First-principles data

Q: What does r2SCAN+rVV10 give for an MFM capacitor at 0 V (ferroelectric: tetragonal P4mm KNbO3 (001), both electrodes: Ir (001)) (16 cation planes, NbO2/KO terminated (bottom/top), fcc Ir electrodes strained to the film, abrupt monodomain model, P pointing toward the top interface, planes counted from the interface P points away from) (remark: not checked against measurements)?
A: The density of states at the Fermi level in cation plane 13 is 0.0041 per eV per cation, the density of states at the Fermi level in cation plane 14 is 0.00031 per eV per cation, the density of states at the Fermi level in cation plane 15 is 0.064 per eV per cation and the density of states at the Fermi level in cation plane 16 is 0.049 per eV per cation.

Q: What does r2SCAN+rVV10 give for a shorted ferroelectric capacitor with P4mm PbZr0.5Ti0.5O3(001) meeting the terminal Ni plane of NiAl(001) at both interfaces (17 cation planes thick, ending in (Zr,Ti)O2, ordered alloy, CsCl-type NiAl strained to fit the film, abrupt single-domain model, planes counted from the interface that the polarization points away from) (remark: not checked against measurements)?
A: The density of states at the Fermi level in cation plane 13 is 0.00048 per eV per cation, the density of states at the Fermi level in cation plane 14 is 0.0012 per eV per cation, the density of states at the Fermi level in cation plane 15 is 0.043 per eV per cation, the density of states at the Fermi level in cation plane 16 is 0.018 per eV per cation and the density of states at the Fermi level in cation plane 17 is 0.34 per eV per cation.